Calculated properties

## Mg6MnSe8 (Fm-3m, #225)
r2SCAN results
E(VB) − E(VB−1) in the spin channel of the valence-band maximum: 0.00 eV